{"compound": "Ca2Mg2Ag5Au3In4", "space_group": "Cm", "method": "mBEEF", "density of states within about 0.4 eV of the Fermi level [states/eV per atom]": 0.311}
{"compound": "tetragonal Ca5SbP2", "space_group": "I4/mcm, tetragonal", "system": "neutral Va_Ca (3-fold site), supercell of 32 atoms", "method": "DFT-r2SCAN", "density of states within about 0.4 eV of the Fermi level [states/eV per atom]": 0.214}
{"compound": "orthorhombic SrMo15", "space_group": "Cmmm, orthorhombic", "system": "mid pair", "method": "rev-vdW-DF2", "density of states within about 0.4 eV of the Fermi level [states/eV per atom]": 0.679}
{"compound": "cubic Ca3InO", "space_group": "Pm-3m, cubic", "method": "DFT (LDA)", "density of states within about 0.4 eV of the Fermi level [states/eV per atom]": 0.571}
{"compound": "tetragonal Au9AgIn2", "space_group": "P4/mmm, tetragonal", "system": "neutral In_i, supercell of 24 atoms", "method": "r2SCAN+SOC", "density of states within about 0.4 eV of the Fermi level [states/eV per atom]": 0.307}
{"compound": "hexagonal Y2FeCo3", "space_group": "P63/mmc, hexagonal", "method": "LDA+SOC", "density of states within about 0.4 eV of the Fermi level [states/eV per atom]": 1.310, "largest spin moment on one atom [μB]": 1.835, "largest orbital moment on one atom, in size [μB]": 0.067}
{"compound": "orthorhombic CuRh2Sn2", "space_group": "Pmma, orthorhombic", "method": "N12", "density of states within about 0.4 eV of the Fermi level [states/eV per atom]": 0.496}
{"compound": "tetragonal Ru2Ni3PtAl6", "space_group": "P4/mmm, tetragonal", "method": "DFT-PBEsol", "density of states within about 0.4 eV of the Fermi level [states/eV per atom]": 0.395}
{"compound": "Ca2BiO4", "space_group": "Fd-3m", "method": "PBEsol+D3(BJ)", "density of states within about 0.4 eV of the Fermi level [states/eV per atom]": 0.347}
{"compound": "rhombohedral SnGeIn4Se8", "space_group": "R3m, rhombohedral", "system": "neutral Sn_In (6-fold site), supercell of 28 atoms", "method": "DFT-HSE06", "density of states within about 0.4 eV of the Fermi level [states/eV per atom]": 0.172}
{"compound": "orthorhombic Sn5Ge9", "space_group": "Imm2, orthorhombic", "system": "In_Sn (site 3 of 5), site fraction 1/10", "method": "DFT-HSE06", "density of states within about 0.4 eV of the Fermi level [states/eV per atom]": 0.130}
{"compound": "Ti4P3", "space_group": "I-43d", "system": "S substituting for P, 1 in 12", "method": "DFT-PBEsol", "density of states within about 0.4 eV of the Fermi level [states/eV per atom]": 0.715}
{"compound": "Hf3NbCo2", "space_group": "P4/mmm", "method": "DFT-PBEsol", "density of states within about 0.4 eV of the Fermi level [states/eV per atom]": 0.924}
{"compound": "W5MoAl2", "space_group": "P-4m2", "method": "HISS", "density of states within about 0.4 eV of the Fermi level [states/eV per atom]": 0.308}
{"compound": "orthorhombic RuB2", "space_group": "Pmmn, orthorhombic", "system": "Li_Ru, site fraction 1/8", "method": "r2SCAN-L", "density of states within about 0.4 eV of the Fermi level [states/eV per atom]": 0.248}
{"compound": "rhombohedral Ru5Rh", "space_group": "R32, rhombohedral", "system": "neutral Va_Rh, supercell of 24 atoms", "method": "DFT-HSE06", "density of states within about 0.4 eV of the Fermi level [states/eV per atom]": 0.746}